SrGeSe3 in P21/c by r²SCAN+rVV10 -> ΔEf -1.07 eV atom⁻¹
Ti₆Bi₂P in P-62m, #189 by r2SCAN -> ΔEf -0.56 eV atom⁻¹
CsHo2Ag3Te5 in Cmcm by r²SCAN+rVV10 -> ΔEf -1.03 eV atom⁻¹
SrGa₂AlGe in Imm2, #44 by r2SCAN -> ΔEf -0.38 eV atom⁻¹